{"compound": "orthorhombic Ni₂Si", "method": "r2SCAN", "minimum site-exchange energy of two unlike atoms [eV]": 2.48}
{"compound": "Rb₆Na₄Tl₁₃", "space_group": "Im-3", "method": "r2SCAN+rVV10", "minimum site-exchange energy of two unlike atoms [eV]": 0.39}
{"compound": "ScCoAl", "space_group": "Cmcm", "system": "elements: metals", "method": "r2SCAN", "minimum site-exchange energy of two unlike atoms [eV]": 0.13}
{"compound": "Ag₂CdSnSeS₃", "space_group": "Cm", "method": "r2SCAN", "minimum site-exchange energy of two unlike atoms [eV]": 0.20}